First-principles data

reduced-density amorphous InGaZnO₄ (ρ = 4.75 g cm⁻³), O atom (bonded to 2 Ga and 1 Zn at 1.83 to 2.03 Å), pristine, quenched model 2; r²SCAN (remark: such values missed their lab check; a learned potential made the glass); nuclear quadrupole coupling constant C_Q of ¹⁷O 5.42 MHz; quadrupole asymmetry parameter η 0.58